Calculated properties

Ge3Si [P-4m2], V_Ge migration, path: the easiest that leads in all three directions by r²SCAN on a learned potential's paths => E_m (3D, own sublattice only) 2.42 eV